Cs2SnI4 (I4/mmm) by r2SCAN+rVV10 => theoretical Kane energy E_P of the lowest direct interband transition 4.32 eV